Task: estimate the ωB97M(2) with measured sublimation enthalpies and rev-vdW-DF2's formation energy of the solid result for the reaction 5 Ti(N(CH3)2)4(g) + 6 Si2Cl6(g) → Ti5Si3(s) + 9 SiCl4(g) + 20 CH3NCH2(g) + 10 H2(g) (remark: the same calculation in ωB97M-V missed its lab check).
Answer: enthalpy change of the reaction at 298 K 21.34 eV

Q: What does HSE06 on r2SCAN geometries give for GaN (P63mc) with Sn on 6.25% of the N sites (2.7×10²¹ cm⁻³) (periodic array of neutral dopants, at the undoped r2SCAN lattice, no spin-orbit coupling) (remark: not checked against measurements)?
A: The computed mean energy of the second-lowest majority-spin Sn p level in the gap (above the valence band edge) is 1.57 eV, the computed bottom of the second-lowest majority-spin Sn p level in the gap (above the valence band edge) is 1.34 eV, the computed top of the second-lowest majority-spin Sn p level in the gap (above the valence band edge) is 1.67 eV, the filling of the second-lowest majority-spin Sn p level in the gap is 100 % and the share on Sn of the second-lowest majority-spin Sn p level in the gap is 36 %.

Task: estimate the LAK with a full core hole on r2SCAN geometries result for a random O atom in amorphous In-Ga-Zn oxide (In:Ga:Zn = 10:1:1) (defect-free) (remark: such values missed their lab check; a learned potential made the glass).
Answer: centroid of the O K-edge X-ray absorption spectrum from 528 to 548 eV, broadened by 1 eV, aligned to the experimental peak of ZnO and averaged over the 6 O sites coordinated by 3 In and 1 Zn 538.27 eV and center of gravity of the O K-edge absorption from 528 to 548 eV (mean of the 19 sites coordinated to 4 In, 1 eV broadening, energy scale calibrated to the measured ZnO peak) 538.22 eV

Task: estimate the rev-vdW-DF2 result for Mo(CH3NCH2)(N(CH3)2) adsorbed on Si-terminated Mo3Si(110) precovered with 14.8 Si per nm² (surface cell area 1.35 nm²) (remark: the surface itself rearranges; the layer has a lower arrangement that the search missed).
Answer: net charge of the adsorbed species by Bader analysis -0.95 e, change in work function due to adsorption -0.75 eV and largest harmonic frequency of the adsorbed species 3038 cm^-1

Task: estimate the r2SCAN meta-GGA result for Co (P63/mmc) (in shear on (11-22) along [-1-123], other stresses relaxed).
Answer: shear stress based on instantaneous area at a shear strain γ of 1.4% 1.44 GPa, shear stress based on instantaneous area at a shear strain γ of 3.5% 3.67 GPa, shear stress based on instantaneous area at a shear strain γ of 7% 6.45 GPa, shear stress based on instantaneous area at a shear strain γ of 8.8% 7.10 GPa, shear stress based on instantaneous area at a shear strain γ of 10.5% 6.88 GPa and shear stress based on instantaneous area at a shear strain γ of 14% 5.94 GPa

Task: estimate the r2SCAN on r2SCAN+rVV10 geometries result for the reaction Si-C + CH3OH → Si-OCH3 + H-C of one molecule with one Si-C bond in hydrogenated amorphous silicon carbide (SiC:H) with 42% H (modelled as Si40C44H60) (at one 1.86 Å bond picked as typical, with the attacked Si bonded to 1 H and 3 C, and the leaving C to 4 Si at angles of 95°, 104° and 109° to the bond) (remark: not checked against measurements; the glass is a bond-switching model).
Answer: insertion energy of the intact molecule from the gas phase to a site beside the bond in the empty glass 0.85 eV

Q: What does r2SCAN+rVV10 give for a W_i center in ordered Mg0.5Zn0.5Se (P-4m2) (alloy with an ordered atomic arrangement) (remark: the spin is unsure; a lower state may be missing)?
A: The μ_W in the PAW sphere at defect charge state q = +2 is 1.65 Bohr magnetons, the μ_W in the PAW sphere at defect charge state q = +1 is 0.88 Bohr magnetons and the μ_W in the PAW sphere at defect charge state q = -1 is 0.87 Bohr magnetons.

Q: What does r2SCAN meta-GGA give for a Zn atom (neighbours O at 1.95, 1.95 and 2.05 Å; H at 1.75 Å; nearest metal Zn at 2.86 Å; 1.75 Å from the defect) at interstitial H (charge -1; as H on metal; nearest metals Zn at 1.7 Å, Zn at 1.8 Å, Zn at 1.9 Å, Zn at 2.6 Å and Zn at 3.3 Å) in amorphous Ga-Zn oxide (Ga:Zn = 1:2) (remark: not checked against measurements; a learned potential made the glass; usually not the lowest form at this charge; without the cell's charged background, about 0.2 eV higher per unit of positive charge; with the core hole its sign may differ)?
A: The initial-state Zn 1s core-level binding energy shift relative to the Zn average in the defect-free film is 0.69 eV and the defect-induced initial-state shift in the Zn 1s binding energy of the same atom is 0.49 eV.

Task: estimate the HSE06 hybrid DFT result for an O vacancy with added F near the interface of amorphous Al2O3 on amorphous SiO2 (0.5 Å into the amorphous SiO2 from interface 1) (remark: one site in one model).
Answer: net magnetic moment (spin only) in charge state -1 0.00 Bohr magnetons, nearest-neighbor distance of the F atom, to Si, charge state -1 1.567 angstrom and IAO partial charge on F (charge state -1) -0.50 e

Q: What does DFT (PBEsol) give for B3 (zinc blende) Al0.75Sc0.25N with 8.33% of the anion sites substituted by As (fully relaxed, single Al36Sc12N44As4 SQS) (remark: not checked against measurements)?
A: The lattice constant a is 4.581 angstrom.

Task: estimate the r2SCAN on HSE06 geometries result for a Hg_Ge center in rutile germanium dioxide (charge -1, spin 1/2, about D2h symmetry, nucleus: Ge with 6 O at 1.83 to 1.94 Å, 2.93 Å from the atom with the most spin, mean of 2 alike) (remark: the isotropic part lacks core polarization).
Answer: ⁷³Ge isotropic HF parameter a 8.53 MHz and ⁷³Ge dipolar hyperfine constant T (A∥ = a_iso + 2T) -0.18 MHz

Task: estimate the rev-vdW-DF2 result for a three-layer WS2/MoS2/WS2 van der Waals heterostructure with the bottom-to-top stacking sequence AbA CaC AbA (site letters run upward, cations lowercase and anions uppercase, layers constrained to equal in-plane lattice constants) (remark: not checked against measurements; this method probably binds layers somewhat too strongly).
Answer: interlayer binding energy per interface 22.51 meV Å⁻²

Q: What does DD-r2SCAN give for the W_Hf-H_i complex in ordered Hf0.5Zr0.5O2 (Pc) (net magnetization 1 μB (q = -2), 0 μB (q = -3), metastable geometry for q = -2)?
A: The charge-state transition level (2−/3−) referenced to the VBM is 5.27 eV and the charge-state transition level (2−/3−) under the CBM is 1.06 eV.

Task: estimate the r2SCAN on HSE06 geometries result for the Cl_O-Mg_Zr complex in monoclinic zirconia (P21/c) (charge 0, spin 1/2, on the O site with 3 Zr at a mean 2.09 Å, about C1 symmetry, nucleus: Zr with 6 O at 2.05 to 2.25 Å and 1 Cl at 2.67 Å, 5.1 Å from the atom with the most spin) (remark: this charge is never the stable one; the isotropic part is numerically unsure by about 3 MHz; the isotropic part lacks core polarization; in a test radical the isotropic part was over 25% off the all-electron value).
Answer: ⁹¹Zr isotropic hyperfine coupling constant -2.65 MHz

Q: What does r2SCAN meta-GGA give for a single F atom inserted into amorphous Ta50Si20N30 (single model, transition state limiting the easiest long-range path, neighbours Ta (2.02 Å), Ta (2.27 Å), N (2.36 Å), ZPE not included) (remark: not checked against measurements; for H in metallic glasses such barriers are mostly above the measured ones; a learned potential made the glass)?
A: The activation energy of permeability (per atom, from F2 gas) is -0.63 eV.

Task: estimate the PBEsol ΔSCF on r2SCAN geometries result for the C_As-Te_As complex in gallium arsenide (charge 0, atom: Ga with 1 C at 2.02 Å, 2 As at 2.49 Å and 1 Te at 2.76 Å, 2.0 Å from the defect) (remark: such values missed their lab check, which had only other elements; one k-point can split like atoms by about 0.3 eV).
Answer: ΔBE(Ga 2p) vs. defect-free bulk 0.12 eV

Q: What does HSE06 hybrid DFT give for B on Si's site with added H near the interface of pseudomorphic Si0.75Ge0.25 on Si(001) (at a depth of 3.4 Å in the Si0.75Ge0.25 from interface 1) (remark: one site in one model; a metastable level; the passivant doesn't stay bonded at the defect; its rebonding leaves an atom further out short of a bond; this method missed its lab check)?
A: The -1/-2 CTL relative to the Si0.75Ge0.25 VBM is 0.42 eV.

Task: estimate the collision-limit rate theory on ωB97M-V//ωB97X-D3(BJ) result for the bimolecular gas-phase exchange TiHCl3 + BH3 → TiH2Cl2 + BH2Cl (remark: not checked against measurements; no saddle was found, and the real rate may be far lower; the pair may be trapped as a complex).
Answer: upper bound on log₁₀(k∞/k_coll) at 100 °C -11.7, upper bound on log₁₀(k∞/k_coll) at 200 °C -9.0, upper bound on log₁₀(k∞/k_coll) at 300 °C -7.3 and upper bound on log₁₀(k∞/k_coll) at 400 °C -6.0

Q: What does HSE06+D3(BJ)//r2SCAN+rVV10 give for a single Ta adatom on monolayer WS2 (remark: the same calculation in r2SCAN+rVV10 missed its lab check on metal adatoms; the adatom is metastable, as it's lower once it enters or rearranges the surface)?
A: The energy of adsorption from the free atom (negative for stable adsorption) is -2.293 eV.

Task: estimate the RPBE//rev-vdW-DF2 result for the elementary step HfBr* + H* -> Hf* + HBr* on the Si-terminated HfSi(210) surface (axes b < c < a) (remark: no saddle, and the path may rise further).
Answer: ΔE_max of the proposed path vs. separately adsorbed reactants 2.46 eV

Q: What does rev-vdW-DF2 give for Mn in place of one Ru atom 2.3 Å below the stepped Ru(10-15) surface?
A: The perpendicular height of manganese measured from the outermost atoms of the clean surface is -2.30 angstrom, the distance of Mn from the ideal lattice position is 0.02 angstrom, the r(Mn–nearest Ru) is 2.47 angstrom, the net Bader charge of Mn is 0.51 e and the largest shift in a host atom's position is 0.08 angstrom.

Task: estimate the r2SCAN+rVV10 result for non-polar orthorhombic (Pbcn) HfO2 with La on 3.12% of the cation sites and V on 3.12% of the cation sites (stress-free, one quasi-random Hf30LaVO64 cell) (remark: not checked against measurements).
Answer: energy relative to the polar orthorhombic Pca2_1 phase 44.1 meV per formula unit

Q: What does r2SCAN meta-GGA give for a Pd_Ga center in CuAu-I ordered In0.5Ga0.5As (ordered alloy, ground-state structure in each charge state) (remark: the spin is unsure; not checked against measurements)?
A: The V_rel (q = 0) is -2.2 Å^3, the strain derivative of the formation energy in charge state 0 under tensile biaxial strain in the (001) plane is -79 meV/%, the min. dE_f/dε over orientations (uniaxial stress ∥ [100], tetragonal cell, tensile ε > 0, q = 0) is -74 meV/% and the formation energy change per unit tensile strain under uniaxial stress along [100] (tetragonal axes), highest value over orientations, q = 0 is -4 meV/%.

Q: What does r2SCAN meta-GGA give for diffusion of the pair of substitutional Ti and a vacancy on Si sites along the (112)[1-10] symmetric tilt grain boundary in C11b MoSi2 (remark: not checked against measurements)?
A: The point-defect segregation energy from bulk MoSi2 (negative if exothermic) is -2.18 eV.